DFT results

ordered GeS<sub>0.2</sub>Se<sub>0.4</sub>Te<sub>0.4</sub> (space group #8), (010)-oriented surface, 8.0 Å thick by DFT (PBEsol) -> computed minimum direct energy gap 0.710 eV
BiBe<sub>2</sub>I (space group #156), (11-20)-oriented surface, 10.3 Å thick by DFT (PBEsol) (remark: doubtful: the cells may differ in a second way, such as a distortion that only some of them made, so their differences needn't come from the stated change) -> electron affinity (EA) 3.48 eV
ε-InSe (space group P-6m2), neutral In vacancy (site 1 of 2), 32-atom cell, Se-rich by PBE+D3(BJ) -> formation energy 1.48 eV
aluminum arsenide (space group #119), neutral native Al interstitial, (001) biaxial strain ε = -1%, 32-atom cell, Al-rich limit by PBE+D4 (remark: doubtful: it includes the strain energy of another functional's geometry) -> formation energy 3.40 eV
ZrSn3O8 (space group I-42m) by rigid-ion Morse (force field) (remark: doubtful: the cell and its end members may not have kept one structure) -> ΔH<sub>mix</sub> relative to SnO<sub>2</sub> (P42/nmc) and ZrO<sub>2</sub> (P42/nmc) 21.01 meV/atom
FeCo (space group #11), (010)-oriented surface, 5.9 Å thick by DFT (PBEsol) -> specific surface energy 2.69 J/m^2
NiPdCoRuSi<sub>8</sub> (space group #8) by MACE-MPA-0 (machine-learned potential) -> cell volume per atom 14.4 Å^3/atom
ordered Ba<sub>0.75</sub>Ca<sub>0.25</sub>H<sub>2</sub> (space group #221), neutral antisite Ca on the Ba sublattice, 48 atoms per supercell, pure elements as reference by PBEsol+D3(BJ) (remark: doubtful: it includes the strain energy of another functional's geometry) -> formation energy 0.35 eV
Al (space group Fm-3m), neutral N interstitial, 27-atom cell, from the pure elements by DFT (PBE) -> formation energy -0.77 eV
hexagonal close-packed technetium, (10-10)-oriented surface, 4.7 Å thick by DFT (PBEsol) -> DOS near E<sub>F</sub> (about ±0.2 eV) 1.164 states/eV per atom
TaSiC<sub>2</sub> (space group #156), neutral C vacancy (site 2 of 6), 36 atoms per supercell, pure elements as reference by MACE-MPA-0 (machine-learned potential) -> formation energy 0.68 eV
ordered Sn<sub>0.25</sub>Ge<sub>0.5</sub>Si<sub>0.25</sub>O<sub>2</sub> (space group #5), Sb on the Ge site, 1/4 substitution by DFT (PBE) (remark: doubtful: it includes the strain energy of another functional's geometry) -> ΔE<sub>sub</sub> 2.67 eV